DFT results

According to r²SCAN, EuGe2Ru2 [#139] has a volume of 18.5 Å³ per atom.

At the r²SCAN+rVV10 level, BiF6KNa2 [#31] shows a density of 4.65 g/cm³, an energy above competing phases of 37 meV/atom and a cohesive energy of 3.97 eV/atom.